Simulation summary

At the r²SCAN level, Y5Nb2O12 (C2/m) shows a mean Bader charge (Y) of 2.25 e, a mean Bader charge (Nb) of 2.63 e and a mean Bader charge (O) of -1.38 e.
According to r²SCAN, ordered Ba₀.₅Sr₀.₅AgZn (P3̄m1, No. 164) has a mean Bader charge (Ba) of 1.22 e, a mean Bader charge (Sr) of 1.36 e, a mean Bader charge (Ag) of -0.92 e and a mean Bader charge (Zn) of -0.37 e.
According to r²SCAN, GdCu₂Si₂ (I4/mmm, No. 139) has a mean Bader charge (Gd) of 1.57 e, a mean Bader charge (Cu) of -0.31 e and a mean Bader charge (Si) of -0.47 e.
At the r²SCAN+rVV10 level, K2NaTlBr4 (P2/m) shows a mean Bader charge (K) of 0.84 e, a mean Bader charge (Na) of 0.89 e, a mean Bader charge (Tl) of 0.65 e and a mean Bader charge (Br) of -0.80 e.
According to r²SCAN, Fe₅Ni₆Ga (Immm, No. 71) has a mean Bader charge (Fe) of 0.34 e, a mean Bader charge (Ni) of -0.33 e and a mean Bader charge (Ga) of 0.24 e.
According to r²SCAN, PdSnP (P21/c) has a mean Bader charge (Pd) of -0.40 e, a mean Bader charge (Sn) of 0.75 e and a mean Bader charge (P) of -0.35 e.
At the r²SCAN level, ThTi₂O₆ (C2/c, No. 15) shows a mean Bader charge (Th) of 2.89 e, a mean Bader charge (Ti) of 2.33 e and a mean Bader charge (O) of -1.26 e.
At the r²SCAN level, KSiBO₄ (P31c, No. 159) shows a mean Bader charge (K) of 0.86 e, a mean Bader charge (Si) of 3.34 e, a mean Bader charge (B) of 2.47 e and a mean Bader charge (O) of -1.67 e.
At the r²SCAN+rVV10 level, CsHo₂Ag₃Te₅ (Cmcm, No. 63) shows a mean Bader charge (Cs) of 0.77 e, a mean Bader charge (Ag) of 0.12 e, a mean Bader charge (Ho) of 1.79 e and a mean Bader charge (Te) of -0.94 e.
According to r²SCAN, TmNi2Si2 (I4/mmm) has a mean Bader charge (Tm) of 1.68 e, a mean Bader charge (Ni) of -0.63 e and a mean Bader charge (Si) of -0.21 e.
According to r²SCAN, LaZr₂F₁₁ (Ibam, No. 72) has a mean Bader charge (La) of 2.45 e, a mean Bader charge (Zr) of 2.92 e and a mean Bader charge (F) of -0.75 e.
At the r²SCAN level, HfVRh₄Zn₂ (P4/mmm, No. 123) shows a mean Bader charge (Hf) of 1.73 e, a mean Bader charge (V) of 1.27 e, a mean Bader charge (Rh) of -0.89 e and a mean Bader charge (Zn) of 0.28 e.